Computed values

DFT-PBEsol gives Ti₃TaAl₈ (Imm2, orthorhombic) (+1% biaxial strain in the (010) plane) a V/N of 15.8 A^3/atom.